Computed values

When Cs₂K₄IBr₅ in Cmmm is calculated with PBEsol, the formation energy is -1.79 eV atom⁻¹.

We ran LDA on Ti₂Mo₃Si₃ in Ibam (remark: doubtful: it includes the strain energy of another functional's geometry) and found that its formation energy is -0.62 eV atom⁻¹.

When Ge₆AsNO₈F₆ in R3 is calculated with LDA (remark: doubtful: it includes the strain energy of another functional's geometry), the formation energy is -1.58 eV atom⁻¹.

When NaScP2S6 in Fdd2 is calculated with LDA (remark: doubtful: it includes the strain energy of another functional's geometry), the formation energy is -0.95 eV atom⁻¹.

When Ba5SrTi4O14 in Amm2 is calculated with HSE06, the formation energy is -3.21 eV atom⁻¹.

When La₂SeS₃ in Imm2 is calculated with MACE-MPA-0+D3(BJ) (machine-learned potential), the formation energy is -1.93 eV atom⁻¹.

When Cd₂Mg₃HgZn₂S₈ in C2 is calculated with r2SCAN, the formation energy is -1.08 eV atom⁻¹.

When Mg₂Ag₃In in P3̄m1 is calculated with PET-OMAD-S (machine-learned potential), the formation energy is -0.20 eV atom⁻¹.

We ran PBEsol on Ta₂MoMn in P4/mmm and found that its formation energy is -0.18 eV atom⁻¹.

When CoNiAl in I41md is calculated with mBEEF, the formation energy is -0.44 eV atom⁻¹.

We ran HSE06 on ZnCdSn₆Te₈ in I4/mmm (remark: doubtful: it includes the strain energy of another functional's geometry) and found that its formation energy is -0.27 eV atom⁻¹.

We ran r2SCAN on Ti2NiAl in I4/mmm and found that its formation energy is -0.44 eV atom⁻¹.

When Ca₃Bi₃As₂PSe₃ in Cm is calculated with r2SCAN, the formation energy is -1.02 eV atom⁻¹.

When PtCu₃Al₄ in Im3̄m is calculated with PBEsol, the formation energy is -0.40 eV atom⁻¹.

We ran rVV10 on MnAsS4 in C2/m and found that its formation energy is -0.42 eV atom⁻¹.

We ran HSE06 on gallium(II) sulfide in Pnnm (remark: doubtful: it includes the strain energy of another functional's geometry) and found that its formation energy is -0.70 eV atom⁻¹. In the lab, GaS (P63/mmc) shows a formation enthalpy of -46.4 kcal/mol (298 K, combustion calorimetry).

When La₅YNi₄Au₄ in P1̄ is calculated with PBEsol, the formation energy is -0.59 eV atom⁻¹.

When a two-dimensional (2D) nanosheet of Hf₃TiS₄Se₄ in Cm (1 layer) is calculated with rev-vdW-DF2 (remark: doubtful: it includes the strain energy of another functional's geometry), the formation energy is -1.38 eV atom⁻¹.

We ran PET-MAD-S 1.6+D3(BJ) (machine-learned potential) on Na₄TlI₅ in Immm and found that its formation energy is -1.52 eV atom⁻¹.

When a two-dimensional (2D) nanosheet of NbS₂F₂ in P1̄ (1 layer) is calculated with SG4 (remark: doubtful: it includes the strain energy of another functional's geometry), the formation energy is -1.83 eV atom⁻¹.

When Sn₅GeSi₆N₁₆ in P1 is calculated with HSE06, the formation energy is -0.40 eV atom⁻¹.

We ran SevenNet-0+D3(BJ) (machine-learned potential) on bismuth metasilicate in Cmc2₁ and found that its formation energy is -1.97 eV atom⁻¹.

We ran LDA on InGa2N3 in Pmn21 (remark: doubtful: it includes the strain energy of another functional's geometry) and found that its formation energy is -0.70 eV atom⁻¹.

When ScNb₂O₆ in P2₁/c is calculated with SevenNet-l3i5 (machine-learned potential), the formation energy is -2.78 eV atom⁻¹.